First-principles data

α-SiO2 (cristobalite) (101) functionalized with 4.9 NH2 groups per nm², etch step (*O)3SiF + HCl(g) → (*O)2SiClF + *OH (HCl breaking the Si-O back bond), 1.63 nm² cell by r2SCAN+rVV10 (remark: this method missed its lab check on barriers; the surface is metastable, as it has a lower form) => ΔE_TS vs. isolated reactants 1.03 eV, backward activation energy E_a,b 0.41 eV
Si(100)-(2×1), with one H on each dimer atom, etch step I(g) → I (on its neighbour Si), with the surface's Si-Si (the named bond) parted, and Si-H formed (the first reaction of I• near the Si-Si dimer bond of (*Si)2(*SiH)SiI), 1.18 nm² cell by HSE06-D3(BJ)//r2SCAN+rVV10 (remark: this method missed its lab check on barriers; a barrierless path may exist; another bond may react more easily; semilocal DFT tends to lower or remove radicals' barriers; the etchant has already bound at the start; the saddle may be that of another motion; without the halogen atom's spin-orbit coupling) => ΔE_TS (relative to the separated reactants) -0.63 eV
a-Si3N4 with 4.3 NH2/nm² and 4.3 NH/nm², etch step (*N)3Si(NH2) + HCl(g) → (*N)3SiCl + NH3(g) (HCl replacing NH2), at the Si that starts bonded to N at 1.73, N at 1.73, N at 1.79 and N at 1.79 Å, whose 1.73 Å bond breaks, 1.16 nm² cell by RPBE//r2SCAN+rVV10 (remark: r2SCAN+rVV10 missed its lab check on barriers; a higher saddle may lie on the way; its edge-sharing tetrahedra may be unusually reactive; one patch of a glass that a learned potential made; one site of one small amorphous model; the saddle covers only a later part of the step; the surface is metastable, as it has a lower form) => ΔE_TS vs. isolated reactants 0.42 eV
hydrogenated amorphous silicon, with 10% H (modelled as H12Si108), reaction Si-H + NH3 → Si-NH2 + H2 of one molecule with one Si-H bond, at one 1.51 Å bond picked for a low product, with the attacked Si bonded to 1 H and 3 Si, and the leaving H to 1 Si by PBE0-D3(BJ) on r2SCAN+rVV10 geometries (remark: barely checked against measurements; a learned potential made the glass; some cells of the glass have a lower form; probably about 0.2 eV too low, to judge by coupled cluster on molecules; the highest of 2 saddles) => reaction barrier measured from the free molecule and the empty glass 0.79 eV